With ωB97X-D3(BJ), we obtain for gaseous VO(NH2)3⁺ (doublet, cation of: triamidooxovanadium) a lowest Hirshfeld spin population of any NH2 ligand of 0.21 and a maximum Hirshfeld spin population on a single amido ligand of 0.81.

Calculations on gaseous TiCl(NH2)2⁻ (triplet, anion of: diamidochlorotitanium) with ωB97X-D3(BJ) (remark: a ground state's spin is unsure) yield a lowest Hirshfeld spin population of any NH2 ligand of 0.02 and a maximum Hirshfeld spin population on a single amido ligand of 0.07.